Within rigid-ion Morse (force field), Mg3Zn2O5 (space group R-3m) is found to have an elastic modulus C44 of 101.8 GPa, a Poisson's ratio (Hill) of 0.251, an isotropic aggregate V_P of 7.929 km s⁻¹, a transverse acoustic velocity v_T in polycrystalline form of 4.571 km s⁻¹ and an elastic Debye temperature θ_D of 717.6 K. ordered Mg0.25Zn0.75Se (space group P-43m) was studied in vdW-DF3-opt2, where its elastic modulus C44 equals 32.13 GPa, its Poisson's ratio (Hill) equals 0.323, its isotropic aggregate V_P equals 4.338 km s⁻¹, its transverse acoustic velocity v_T in polycrystalline form equals 2.220 km s⁻¹ and its elastic Debye temperature θ_D equals 257.8 K. Ba2SbZnN (space group P4/mmm) was studied in SevenNet-l3i5 (machine-learned potential), where its elastic modulus C44 equals 10.26 GPa, its Poisson's ratio (Hill) equals 0.310, its isotropic aggregate V_P equals 3.352 km s⁻¹, its transverse acoustic velocity v_T in polycrystalline form equals 1.758 km s⁻¹ and its elastic Debye temperature θ_D equals 186.6 K. Within MACE-MPA-0 (machine-learned potential), KNaLiAs (space group R3m) is found to have an elastic modulus C44 of 7.39 GPa, a Poisson's ratio (Hill) of 0.235, an isotropic aggregate V_P of 3.674 km s⁻¹, a transverse acoustic velocity v_T in polycrystalline form of 2.161 km s⁻¹ and an elastic Debye temperature θ_D of 232.4 K. FrTl2NbSe4 (space group I-42m) was studied in PET-MAD-S 1.6 (machine-learned potential), where its elastic modulus C44 equals 2.68 GPa, its largest normal-mode wavenumber at the simulation cell's Brillouin-zone center equals 313.0 cm^-1 and its Poisson's ratio (Hill) equals 0.346. AgAl5 (space group P-3m1) was studied in EAM (force field), where its elastic modulus C44 equals 25.52 GPa, its Poisson's ratio (Hill) equals 0.357, its isotropic aggregate V_P equals 5.542 km s⁻¹, its transverse acoustic velocity v_T in polycrystalline form equals 2.616 km s⁻¹ and its elastic Debye temperature θ_D equals 343.4 K. ordered InAs0.6Sb0.4 (space group R3m) was studied in PET-MAD-S 1.6+D3(BJ) (machine-learned potential), where its elastic modulus C44 equals 20.00 GPa, its Poisson's ratio (Hill) equals 0.312, its calculated Vickers hardness (empirical relation) equals 3.345 GPa, its isotropic aggregate V_P equals 3.774 km s⁻¹, its transverse acoustic velocity v_T in polycrystalline form equals 1.974 km s⁻¹ and its elastic Debye temperature θ_D equals 210.6 K. Within PET-OMat-S (machine-learned potential), Cu2Ag2Zn (space group I4/mmm) is found to have an elastic modulus C44 of 55.70 GPa, a Poisson's ratio (Hill) of 0.395, an isotropic aggregate V_P of 3.861 km s⁻¹, a transverse acoustic velocity v_T in polycrystalline form of 1.608 km s⁻¹ and an elastic Debye temperature θ_D of 221.3 K. CsKHgSe2 (space group I-4m2) was studied in GGA-PBEsol, where its elastic modulus C44 equals 1.48 GPa and its Poisson's ratio (Hill) equals 0.373. Within MACE-MPA-0 (machine-learned potential), Na2LiRhCl6 (space group R3) is found to have an elastic modulus C44 of 5.60 GPa, a Poisson's ratio (Hill) of 0.284, an isotropic aggregate V_P of 3.450 km s⁻¹, a transverse acoustic velocity v_T in polycrystalline form of 1.895 km s⁻¹ and an elastic Debye temperature θ_D of 215.5 K. Within PET-MAD-S 1.6 (machine-learned potential), Ag2MgGeTe4 (space group I-4) is found to have an elastic modulus C44 of 18.43 GPa, a Poisson's ratio (Hill) of 0.358, an isotropic aggregate V_P of 3.346 km s⁻¹, a transverse acoustic velocity v_T in polycrystalline form of 1.574 km s⁻¹ and an elastic Debye temperature θ_D of 166.3 K. Within GGA-PBEsol, CoMn7 (space group Fm-3m) is found to have an elastic modulus C44 of 228.6 GPa, a maximum atom-resolved spin moment of 0.905 Bohr magnetons, a Poisson's ratio (Hill) of 0.237, an isotropic aggregate V_P of 7.323 km s⁻¹, a transverse acoustic velocity v_T in polycrystalline form of 4.298 km s⁻¹ and an elastic Debye temperature θ_D of 652.3 K.